Simulation summary

## NH3 adsorbed on Ru(0001) precovered with 9.8 CO per nm², 1.02 nm² cell
rev-vdW-DF2 results
remark: this method missed its lab check on clean surfaces
adsorption energy (negative if bound): -1.73 eV
change in adsorption energy from the clean surface (positive if weaker): -0.55 eV